Simulation summary

Within SevenNet-l3i5 (machine-learned potential), CaPbTi2O6 (space group Pmm2, No. 25) (remark: doubtful: it relaxed to a cell whose proportions differ from the given one's by over 8%; without LO-TO splitting) is found to have a highest-frequency Γ mode without LO–TO splitting of 754 cm^-1.

Within PET-OMat-S (machine-learned potential), Pd2RuNiGe2 (space group P-6m2, No. 187) (at 5 GPa) is found to have a volume per atom of 13.8 A^3/atom.

MgZnO2 (space group Cm) (-1% biaxial strain in the (100) plane) was studied in r²SCAN, where its energy relative to the unstrained structure equals 1.542 meV/atom and its mean in-plane normal stress in the tension-positive convention equals -2.139 GPa.

Within GGA-PBEsol, ordered LiTa0.5Nb0.5O3 (space group R-3, No. 148) (-1.2% uniaxial strain along [0001]) is found to have a lowest zone-center optical phonon frequency (negative if imaginary) of -84.06 cm^-1, a mean electronic dielectric constant ε_∞ of 5.904, an orientationally averaged refractive index in the long-wavelength limit of 2.430 and a birefringence n_∥ − n_⊥ relative to the optic axis of 0.091.

Ta2CrC3 (space group Immm, No. 71) (+2% biaxial strain in the (001) plane) was studied in GGA-PBEsol, where its total magnetic moment per atom equals 0.34 Bohr magnetons per atom.

Dion–Jacobson RbLaTa2O7 (+1% biaxial strain in the (110) plane) was studied in r²SCAN, where its (110) out-of-plane strain equals -0.583 %.

Within GGA-PBE, WMo (space group R-3m) (at 3 GPa) (remark: doubtful: the k-mesh, or the interpolation on it, may be too coarse) is found to have an average DOS within approximately ±0.2 eV of the Fermi level of 0.786 states/eV per atom and an average band velocity magnitude at E_F of 6.586 10⁵ m/s.

ZrSi2C2Sn (space group Imm2, No. 44) (on the lattice of GeSi2C2Sn) was studied in GGA-PBE, where its average DOS within approximately ±0.2 eV of the Fermi level equals 0.571 states/eV per atom.

Within GGA-PBE, NiCr2Sn2 (space group Pnma, No. 62) is found to have a ΔH_f of 0.07 eV per atom.

Within GGA-PBEsol, a sheet of Ga4Se3S (remark: doubtful) is found to have a conduction band minimum below the vacuum level of 3.84 eV.

ordered Sn0.25Ge0.75O2 (space group Immm, No. 71) (-2.4% uniaxial strain along [010]) was studied in GGA-PBEsol, where its volume per atom equals 10.0 A^3/atom.

TiWRuCo (space group P4mm, No. 99) was studied in PET-OMat-S (machine-learned potential) (remark: without LO-TO splitting), where its highest-frequency Γ mode without LO–TO splitting equals 270 cm^-1.

SrSnBr2I2 (space group R3m, No. 160) was studied in rev-vdW-DF2, where its volume per atom equals 39.1 A^3/atom.

Within WC, zinc-blende SiGe (space group F-43m) (+0.75% biaxial strain in the (001) plane) is found to have a theoretical smallest direct gap of 1.036 eV.

CaV2Al2O7 (space group C2/c, No. 15) was studied in PBE+U, where its a equals 13.84 Å, its b equals 9.491 Å, its cell parameter along the c axis equals 5.456 Å and its cell angle beta (conventional cell) equals 110.7 °.

Within GGA-PBEsol, BiNbSe4 (space group Cmmm, No. 65) is found to have a volume per atom of 27.5 A^3/atom.

BaLiAgGeSe4 (space group I-4, No. 82) (+1% uniaxial strain along [001]) was studied in HSE06@PBE, where its theoretical smallest direct gap equals 1.511 eV.

NaAgCl2 (space group P4/mmm, No. 123) was studied in HSE06, where its theoretical smallest direct gap equals 4.976 eV.

Within GGA-PBEsol, Ga2AlP2As (space group P3m1, No. 156) is found to have a volume per atom of 21.0 A^3/atom.

ZrSi2O6 (space group C222, No. 21) (+1.5% shear strain between [001] and [100]) was studied in PBE0@PBE, where its theoretical band gap equals 7.49 eV.

CsKH6SnO6 (space group R3) (+2% biaxial strain in the (0001) plane) was studied in GGA-PBE (remark: doubtful), where its reciprocal of the direction-averaged inverse hole effective mass equals 3.366 m₀.

Within LAK, HfNbO4 (space group P21212, No. 18) is found to have an average DOS within approximately ±0.4 eV of the Fermi level of 0.474 states/eV per atom.

Within GGA-PBEsol, CuAl3 (space group C2/m, No. 12) (+2.4% uniaxial strain along [100]) (remark: without LO-TO splitting) is found to have a highest-frequency Γ mode without LO–TO splitting of 355 cm^-1.

Within PET-OMat-S (machine-learned potential), Fe3NiP (space group Pm-3m) is found to have a volume per atom of 14.1 A^3/atom.